| crystal | symmetry | system | theory | remark | result |
|---|---|---|---|---|---|
| V3As2 | #83 | - | r²SCAN | doubtful | average DOS within approximately ±0.4 eV of the Fermi level 0.526 states/eV per atom; spin polarization near E_F 14.28 %; largest local magnetic moment (spin contribution) 1.929 μ_B |
| K2OsBr6 | #87 | Ru_{Os}, 1/4 substitution | r2SCAN+D3(BJ) | - | average DOS within approximately ±0.4 eV of the Fermi level 0.347 states/eV per atom; spin polarization near E_F -98.80 %; total spin magnetic moment of the cell 8 μ_B; largest local magnetic moment (spin contribution) 1.468 μ_B |
| CsMnCl3 | #221 | neutral H_{i}, supercell size: 30 atoms, reference: pure elements | r²SCAN | - | formation energy 2.06 eV |
| Sr2Ca3Zn2 | #2 | neutral Sr_{Ca} (3-fold site), supercell size: 35 atoms, reference: pure elements | r2SCAN+rVV10 | doubtful: it includes the strain energy of another functional's geometry | formation energy 0.09 eV |
| PbAt2 | #36 | - | rVV10 | - | average volume per atom 45.2 Å³/atom |
| ordered InP0.25As0.75 | #17 | Si_{As} (site 3 of 3), 1/12 substitution | r²SCAN | - | cell length a 6.036 Å; unit-cell parameter b 12.17 Å; length of lattice vector c 6.037 Å; average distance from the impurity site to the 4 nearest atoms 2.583 Å; ΔV/V (per-atom volumes) -0.193 % |
| Ca2AlSi | Amm2 | (010) surface, 15.5 Å film | r²SCAN | - | specific surface energy 0.98 J/m^2 |
| CsCuCoS2 | #119 | (100) face, t_film = 3.8 Å | GGA-PBEsol | doubtful | net magnetic moment μ 0.20 μ_B/atom |
| CsC | #157 | neutral V_{Cs} (site 2 of 2), 36 atoms per supercell | HSE06 | - | calculated largest E_g near the Fermi energy 3.715 eV; total spin magnetic moment of the cell 1 μ_B; largest local magnetic moment (spin contribution) 0.036 μ_B |
| SrRh2SiGe | #129 | (110) face, t_film = 4.2 Å | r2SCAN+SOC | - | work function Φ 3.56 eV |
| TaNi8 | #139 | Fe_{Ni} (next to 11 Ni and 1 Ta), 1/24 substitution | r²SCAN | - | energy of substitution -0.06 eV |
| Ti2V2Mn | #139 | - | GGA-PBEsol | without LO-TO splitting | highest phonon wavenumber at q = 0 (without LO–TO splitting) 303 cm⁻¹ |
| Ag2SnSi3As6 | #1 | - | r²SCAN | - | transverse sound velocity v_t of the polycrystalline aggregate 2.412 km/s; elastic-constant Debye temperature T_D 280.0 K |
| In4Ga3AlP8 | Pm | neutral Ga vacancy (site 2 of 3), 32-atom cell | r2SCAN+D3(BJ)-ATM | doubtful: the moment doesn't fit the electron count, so bands are partly filled on this k-mesh | total spin magnetic moment of the cell 0.815 μ_B; largest local magnetic moment (spin contribution) 0.133 μ_B |
| ordered AuBr0.5I0.5 | #101 | 2D slab, 2 monolayers | rVV10 | - | harmonic mean of the directional hole effective masses 0.431 m_0 |
| LaPt4Ag | #216 | In_{Ag}, 1/8 substitution | r2SCAN+rVV10 | - | energy of substitution -0.93 eV |
| LaY4Al2 | #166 | (10-11) face, t_film = 13.5 Å | GGA-PBEsol | - | work function Φ 3.09 eV |
| CsLiMgS2 | I-4m2 | (100) surface, 6.2 Å film | GGA-PBEsol | - | specific surface energy 0.68 J/m^2 |
| GaAlBP3 | P3m1 | - | r²SCAN | - | cell length a 3.633 Å; length of lattice vector c 18.33 Å |
| NaAlSe2 | #122 | (110) face, t_film = 9.4 Å | MVS | - | conduction band minimum below the vacuum level 2.21 eV |
| Zr4CoPt | I422 | - | GGA-PBEsol | - | ΔH_f -0.53 eV per atom |
| FeAsO4 | #2 | neutral Li_{i}, supercell size: 36 atoms, reference: pure elements | r²SCAN | - | formation energy -2.75 eV |
| ordered Hg0.5Zn0.5Te | #33 | (100) face, t_film = 3.8 Å | GGA-PBEsol | - | conduction band minimum below the vacuum level 3.74 eV |
| MoFe2Co2 | #2 | - | r²SCAN | - | average DOS within approximately ±0.4 eV of the Fermi level 0.717 states/eV per atom; spin polarization near E_F -19.95 %; VRH shear modulus G 88.63 GPa; Young's modulus E in the Hill approximation 231.5 GPa; largest local magnetic moment (spin contribution) 2.825 μ_B; Poisson's ratio ν_H in the Hill approximation 0.306 |
| Sr4N2HBr | R-3m | C substituting for N, 1 in 8 | r²SCAN | - | cell length a 3.902 Å; length of lattice vector c 40.83 Å; average distance from the impurity site to the 6 nearest atoms 2.675 Å; ΔV/V (per-atom volumes) 1.306 % |
| HfTa3V8 | #156 | - | PET-MAD-S 1.6 (machine-learned potential) | - | ΔH_f -0.07 eV per atom |
| SrRuGe3 | #194 | - | PET-OMat-S (machine-learned potential) | - | VRH shear modulus G 49.40 GPa; Young's modulus E in the Hill approximation 125.0 GPa; elastic tensor component C11 169.2 GPa; elastic tensor component C12 66.04 GPa; elastic tensor component C13 40.42 GPa; elastic tensor component C33 169.9 GPa |
| MnCoGa2 | #139 | Al_{Ga}, 1/16 substitution | GGA-PBEsol | - | average DOS within approximately ±0.4 eV of the Fermi level 0.676 states/eV per atom; total spin magnetic moment of the cell 0.000 μ_B; largest local magnetic moment (spin contribution) 2.627 μ_B |
| MgLaNi2Si2 | #164 | (11-20) face, t_film = 8.2 Å | MS-B86bl | - | calculated E_g 0.00 eV |
| Bi2Te3-type In2Te3 | R-3m | P substituting for In, 1 in 14 | r²SCAN | doubtful: it includes the strain energy of another functional's geometry | energy of substitution 0.71 eV |
| RuRh2Al3 | #123 | neutral H_{i}, supercell size: 24 atoms, reference: pure elements | PET-OMAD-S (machine-learned potential) | - | formation energy 0.40 eV |
| ZrPdSn | #194 | - | vdW-DF | - | average DOS within approximately ±0.2 eV of the Fermi level 0.697 states/eV per atom |